We ran HSE06 ΔSCF on r2SCAN geometries on the V_N–Ge_Si complex in β-Si3N4 in P63/m, No. 176 (charge +1, on the N site with 3 Si at 1.73 to 1.74 Å, atom: N with 2 Si at 1.71 to 1.74 Å and 1 Ge at 1.89 Å, 1.9 Å from the defect) (remark: such values missed their lab check) and found that its ΔEB(N 1s) relative to the same site in the perfect lattice is 0.12 eV and its N 1s BE shift referenced to the mean over N sites in the pristine host is 0.22 eV.

When *CH3C(CH2)NCCH → *CH3C(CH)NCCH + *H on the Co/Si-terminated CoSi(100) facet is calculated with r2SCAN+rVV10//rev-vdW-DF2 (remark: not checked against measurements; the slab's lower magnetic state isn't used), the reaction energy with each species adsorbed separately is 0.12 eV.

When the reaction MoCp(CO)(NO)* → Mo(CO)(NO)* + (Cp)* on Mo(110) is calculated with harmonic transition-state theory on optB88-vdW//rev-vdW-DF2 (remark: the same calculation in rev-vdW-DF2 missed its lab check on barriers; a much lower path may exist; an earlier saddle may be higher; no saddle, and the path may rise further), the log10(k1/s⁻¹), forward step, T = 200 °C is -7.9, the log10(k1/s⁻¹), forward step, T = 300 °C is -4.4, the log10(k1/s⁻¹), forward step, T = 400 °C is -1.9 and the log10 kb (s⁻¹ per site, unit coverages) at 300 °C is -1.4.

When Si(OH)3–OH in an aqueous environment (unreacted, with the bond to be attacked shown as a dash) is calculated with B3LYP-D4/C-PCM, the internuclear distance of the scissile Si–O bond to the leaving group is 1.635 angstrom.

We ran DD-PBE0 on HSE06 geometries on the Co_i defect in 4H-SiC in P63mc, No. 186 (4H polytype, charge +1, spin 1, about C3v symmetry, nucleus: Si with 4 C at 1.81 to 1.98 Å and 1 Co at 2.12 Å, 2.12 Å from the atom with the most spin, mean of 3 alike) and found that its spin-up minus spin-down electron count in the atom's Voronoi cell is 0.009 electrons.

We ran PBE0-D3(BJ)//ωB97X-D3(BJ) on the gas-phase dissociative ionization e⁻ + WCl4Br → WCl4⁺ + Br + 2 e⁻ (remark: not checked against measurements) and found that its thermochemical threshold at 0 K is 10.27 eV.

We ran DFT-r2SCAN on V_O + H near the interface of a-Al2O3 on a-SiO2 (0.6 Å into the a-Al2O3 from interface 1) (remark: one site in one model; includes a wider rearrangement of the stack; not checked against measurements) and found that its hydrogen binding energy with respect to interstitial H 3.6 Å into amorphous SiO2 (positive = bound), Fermi level in the middle of the amorphous Al2O3 band gap is 2.37 eV and its hydrogen binding energy with respect to interstitial H 3.6 Å into amorphous SiO2 (positive = bound), Fermi level at the conduction-band minimum of amorphous Al2O3 is 0.80 eV.

We ran B2GP-PLYP-D3(BJ)//ωB97X-D3(BJ) on gaseous Si(GeH3)Cl3 (name: trichloro(germyl)silane) and found that its vertical ionization potential is 10.46 eV.